DFT results

According to DFT (r2SCAN), the (100) surface of BaGe in P21/c has a γ_surf of 0.38 J/m².

According to r²SCAN+rVV10, the (101̄7) surface of trigonal molybdenum sulfoselenide (MoSeS) in P3m1 (remark: may be polar) has a γ_surf of 1.15 J/m².